Calculated properties

When zinc-blende silver bromide (+1% equibiaxial strain in (001)) is calculated with r²SCAN, the hole mass (harmonic mean over directions) is 0.662 m_e, the energy relative to the unstrained cell is 0.120 meV/atom and the mean in-plane stress, positive in tension is 0.060 GPa. Experimentally, unstrained AgBr (Fm-3m) has a hole mass of 1.71 m_e (single crystal, polaron mass; one of two values from band anisotropy, cyclotron resonance).
We ran r²SCAN on TlBiSe2 [R-3m] (at 3 GPa) (remark: doubtful: the gap is so narrow that the bands may be inverted) and found that its hole mass (harmonic mean over directions) is 0.095 m_e.
We ran PW91 on lanthanum yttrium oxide (LaYO3) [P21/m] (remark: doubtful) and found that its hole mass (harmonic mean over directions) is 4.707 m_e.
We ran GGA-PBE on C5 Si4 Ti1 [R3m] and found that its hole mass (harmonic mean over directions) is 0.784 m_e.
When a two-dimensional crystal of Sb1 Sn1 Te4 Y1 is calculated with revTPSS, the hole mass (harmonic mean over directions) is 0.232 m_e.
We ran RPBE on Ba1 Hf1 O6 Sr1 Zr1 [P2/m] (at 6 GPa) (remark: doubtful) and found that its hole mass (harmonic mean over directions) is 1.473 m_e.
We ran LAK on O8 Si1 Zr3 [Pmmm] and found that its hole mass (harmonic mean over directions) is 1.142 m_e.
We ran PBE+D4 on double perovskite Sr2AlSbO6 (uniaxial strain ∥ [110]: +2.25%) and found that its hole mass (harmonic mean over directions) is 0.989 m_e, its energy relative to the unstrained cell is 4.897 meV/atom and its uniaxial stress, positive in tension is 5.653 GPa.
When O3 Ru1 Ti1 [R3c] is calculated with LAK, the hole mass (harmonic mean over directions) is 1.065 m_e.
We ran GGA-PBE on Bi2 Br1 Cl1 O4 Sr2 [Amm2] (-1.5% equibiaxial strain in (001)) and found that its hole mass (harmonic mean over directions) is 2.598 m_e, its energy relative to the unstrained cell is 3.915 meV/atom and its mean in-plane stress, positive in tension is -1.846 GPa.
We ran GGA-PBEsol on Cd1 Mg1 S1 Se1 [P3m1] (ε = +3.6% along [11-20], all other strain components zero) and found that its hole mass (harmonic mean over directions) is 0.489 m_e, its energy relative to the unstrained cell is 7.196 meV/atom and its uniaxial stress, positive in tension is 2.638 GPa.
When Ca1 O6 Sn1 Sr1 Ti1 [Pmmm] is calculated with GGA-PBEsol, the hole mass (harmonic mean over directions) is 1.101 m_e.